zinc-blende InP [F-43m], O on P's site next to a vacancy of In, charge -1, spin 1/2, about Cs symmetry, nucleus: P with 3 In at 2.51 to 2.53 Å, 3.98 Å from the atom with the most spin, mean of 2 alike; HSE06; spin-up minus spin-down electron count in the atom's Voronoi cell 0.025 electrons; Ns↑ − Ns↓ in the atom's PAW sphere 0.003 electrons; integrated p spin density inside the atomic PAW sphere 0.012 electrons
amorphous mixed oxide of indium, gallium and zinc in the atomic proportions 2:3:1, O atom (bonded to 2 In and 1 Ga at 1.84 to 2.20 Å), pristine, quenched model 4; HSE06 on r²SCAN geometries (remark: such values missed their lab check; a learned potential made the glass); C_Q(¹⁷O) 4.47 MHz
zircon-type hafnium silicate, Sb replacing Hf (Sb_Hf), charge 0, spin 1/2, about D2d symmetry, nucleus: Si with 4 O at 1.62 Å, 3.01 Å from the atom with the most spin, mean of 2 alike; HSE06 (remark: this charge is never the stable one; the isotropic part lacks core polarization); ²⁹Si principal hyperfine coupling constant (smallest in magnitude) 2.81 MHz; intermediate-magnitude principal value of the ²⁹Si hyperfine tensor 4.61 MHz; largest-magnitude principal value of the ²⁹Si hyperfine tensor 4.86 MHz
W(110) (clean surface), ordered monolayer of the carboxylic acid C12H25NO2 (R-COOH → RCOO* + ½ H2, R = 11-aminoundecyl), 4.04 molecules/nm², 2 per cell; r²SCAN+rVV10 on rev-vdW-DF2 geometries (remark: not checked against measurements); work function of the bare surface 5.02 eV
indium zinc oxide (amorphous, 1 In per 5 Zn), O atom (neighbours Zn at 1.86 Å (which has 2 O), Zn at 2.01 Å (4 O), Zn at 2.01 Å (4 O), In at 2.15 Å (5 O); 3.23 Å from the defect) at interstitial H (charge -1; as H on metal; nearest metals Zn at 1.7 Å, Zn at 1.7 Å, Zn at 1.9 Å, Zn at 3.1 Å and Zn at 3.2 Å); LAK ΔSCF on r²SCAN geometries (remark: not checked against measurements; a learned potential made the glass; usually not the lowest form at this charge; without the cell's charged background, about 0.2 eV higher per unit of positive charge); ΔBE(O 1s) relative to the O mean in the defect-free film 0.51 eV
adsorbate-free Rh (111) facet, Cl atom (in Cl2Si; bonded to Si) of reacted SiHCl3 (split into Cl2Si (on Rh), H (on Rh) and Cl (on Rh)), surface coverage 1.01 nm⁻²; PBEsol ΔSCF on r²SCAN+rVV10 geometries (remark: not checked against measurements; other products may be lower); ΔBE(Cl 2p3/2) vs. Cl bonded to Si in SiHCl₃(g) (adsorbate-free surface work function Φ added) -2.41 eV
am-Ga₂O₃, Ga atom (bonded to 5 O at 1.89 to 2.02 Å) (the higher in coupling of 2 such), pristine, quenched model 5; r2SCAN (remark: such values missed their lab check; a learned potential made the glass); NQCC C_Q for Ga-71 16.1 MHz; asymmetry parameter of the nuclear quadrupole interaction 0.25
reaction Hf(cyclo[CCHCHCHCH])(Cp)* → Hf(cyclo[CCHCHCHCH])* + (Cp)* on Hf/N-terminated HfN(100); r²SCAN+rVV10//rev-vdW-DF2 (remark: the same calculation in rev-vdW-DF2 missed its lab check; DFT didn't follow the whole path); ETS − EIS, with the adsorbed reactant as initial state 1.22 eV
amorphous mixed oxide of indium, gallium and zinc in the atomic proportions 1:3:6, O atom (bonded to 1 Ga and 2 Zn; 3.03 Å from the defect) at an O vacancy (charge 0; the missing O was bonded to 4 Zn; nearest metals Zn at 1.6 Å, Zn at 1.8 Å, Zn at 1.9 Å, Zn at 2.6 Å and Ga at 3.5 Å); r2SCAN (remark: such values missed their lab check; a learned potential made the glass); C_Q(¹⁷O) 4.63 MHz; asymmetry parameter of the nuclear quadrupole interaction 0.02
HBr on Cl-functionalized α-cristobalite SiO₂(101) (4.9 Cl per nm²), undissociated, 0.61 molecules/nm²; ωB97M-V//r²SCAN+rVV10 (remark: not checked against measurements); E_ads (negative for stable adsorption) -0.20 eV
TiN(111) capped by a complete NH layer occupying the next N layer's sites, reaction N-H* + AlMe3 → N-AlMe2* + CH4 (first ligand exchange), A = 0.93 nm² per surface cell; RPBE//r²SCAN+rVV10 (remark: not checked against measurements); adsorption energy before reaction, E(adsorbed) − E(separated) 0.26 eV; energy of reaction between isolated reactants and isolated products -1.09 eV; energy change from separated reactants to products still adsorbed on the surface -0.95 eV; energy required to desorb the gaseous product -0.14 eV
indium zinc oxide (amorphous, 1 In per 2 Zn), O atom (neighbours Zn at 1.97 Å (which has 4 O), In at 2.10 Å (6 O), In at 2.14 Å (5 O), In at 2.40 Å (6 O)), pristine structure from quench run 1, 1 eV line broadening, absolute energy scale set by the measured peak of ZnO; r²SCAN with half a core hole (remark: such values missed their lab check; a learned potential made the glass); O K-edge absorption threshold (taken at a cross-section of 0.25 Mb) 531.61 eV; O K-edge absorption centroid position in the 528–548 eV window 538.63 eV; O K-edge XAS peak position (1st of 4 peaks) 533.5 eV; O K-edge absorption peak energy (2nd of 4 peaks) 537.0 eV; O K-edge absorption peak energy (3rd of 4 peaks) 539.5 eV; X-ray absorption peak energy Ep (O K edge, 4th of 4 peaks) 544.3 eV
germanium, Bi–Bi complex (Bi_Ge–Bi_Ge), minimum-energy configuration at every charge state; HSE06 (remark: the pair may not be bound); algebraically smallest eigenvalue of Pij, the elastic dipole tensor, in the +2 charge state with EF at the valence-band edge (positive if the crystal expands) 14.5 eV; elastic dipole tensor, middle principal component, q = +2, EF at VBM, positive if the defect expands the lattice 16.3 eV; largest eigenvalue of the defect force-dipole tensor at charge +2, with the Fermi level at the valence band edge (positive when the defect expands the lattice) 16.3 eV
interstitial nitrogen in the subsurface region of stepped Mo(321), least tightly bound of 6 adsorbed N per cell (10.8 per nm²), incorporated at its most favorable site up to 2.15 Å into the slab, with the others kept on the surface; BEEF-vdW on rescaled rev-vdW-DF2 geometries (remark: the same calculation in rev-vdW-DF2 missed its lab check on pure metals; metastable, as a structure with another adatom moved lies lower); ΔE vs. N(ads) 0.73 eV
gallium zinc oxide (amorphous, 2 Ga per 1 Zn), Ga atom (bonded to 4 O; 3.21 Å from the defect) at an O vacancy holding one H (charge -1; as H on metal; the missing O was bonded to 2 Ga and 1 Zn; nearest metals Ga at 1.4 Å, Zn at 1.8 Å, Ga at 2.2 Å, Ga at 3.1 Å and Ga at 3.2 Å); LAK on r²SCAN geometries (remark: such values missed their lab check; a learned potential made the glass; metals trap two of the electrons); NQCC C_Q for Ga-71 -14.7 MHz
cubic cobalt disilicide [Fm3̄m], CaF2-type, under pure shear stress on (110) along [001]; r2SCAN (remark: not checked against measurements; the structure may change to another form before the highest stress; in r2SCAN an instability sets in before the peak); engineering shear strain at peak shear stress 35 %